Simulation summary

Compound, Symmetry, System, Functional, Result
chalcopyrite AgGaTe2, -, "(110) surface, slab thickness = 6.7 Å", DFT-PBE, CBM depth below vacuum 4.12 eV
orthorhombic W2MoSi6, "C222, no. 21", "(001) surface, slab thickness = 19.8 Å", DFT-r2SCAN, average nearest-neighbour interatomic distance 2.516 Å; vertical distance between the film's topmost and bottommost nuclei 17.68 Å; minimum interatomic distance 2.432 Å
HfTi2NbSi8, Pm, "neutral Si vacancy (site 1 of 8), 24-atom cell, from the pure elements", PET-MAD-S 1.6 (machine-learned potential), E_form 0.59 eV
monoclinic Al4BSb3As2, "Cm, no. 8", -, DFT-PBEsol, formation energy per atom -0.06 eV/atom